Calculated properties

| crystal | symmetry | functional | mean hole mass [mₑ] |
|---|---|---|---|
| Li₂SiSe₂S | Cmc2₁ | r2SCAN, averaged at 300 K, over all directions | 0.97 |